First-principles data

The ligand transfer O* + Hacnac → O-H* + acnac* (acnac = 4-iminopent-2-en-2-olate), which hands acnac to a top Ti atom (originally bonded to 5 O) on clean rutile TiO$_{2}$(110) surface (1.15 nm² cell) was studied in r2SCAN+rVV10 (remark: sensitive to the slab's thickness), where its zero-point correction to the activation barrier from the adsorbed state equals -0.14 eV, its change in zero-point energy from the separated reactants to the transition state equals -0.10 eV, its ΔZPE_ads (before reaction) equals 0.04 eV and its zero-point energy correction to the reaction energy, from separated reactants to product equals 0.00 eV.
Within r2SCAN+rVV10, the reaction H2S(g) → SH* + H* (dissociative adsorption; SH goes to the In atom and H to the Sb atom) at two bonded surface atoms (bare In and bare Sb) on clean InSb(110) surface (1.80 nm² cell) is found to have a zero-point energy correction to the activation energy from the adsorbed state of -0.12 eV, a ZPE contribution to the saddle-point energy relative to the separated reactants of -0.06 eV, a zero-point vibrational energy (ZPVE) correction to the adsorption energy of the reactant before it reacts of 0.06 eV and a zero-point energy correction to the reaction energy from the separated reactants to the product of 0.00 eV.
Within r2SCAN+rVV10, the etch step (*N)2Si(OH)2 + H2O(g) → (*N)Si(OH)3 + *NH (H2O breaking the Si-N back bond; once the site has reacted with 1 H2O) on (10$\bar{1}$0)-oriented β-Si$_{3}$N$_{4}$ covered by NH$_{2}$ and NH species at respective areal densities of 4.5 and 4.5 per nm² (1.32 nm² cell) is found to have a ZPE correction to the activation energy from the adsorbed state of -0.08 eV, a vibrational zero-point correction to the saddle-point energy relative to the infinitely separated reactants of 0.00 eV, a zero-point vibrational energy (ZPVE) correction to the pre-reaction adsorption energy of 0.08 eV and a ZPE correction to the reaction energy (separated reactants → product) of 0.10 eV.
The reaction Cl* + H* → HCl(g) (recombinative desorption) at two top atoms that face each other across a trough (In-Cl and P-H) on otherwise clean (110)-oriented InP surface (1.47 nm² cell) was studied in r2SCAN+rVV10 (remark: the saddle may be that of another motion), where its zero-point vibrational energy correction to the barrier height equals -0.03 eV.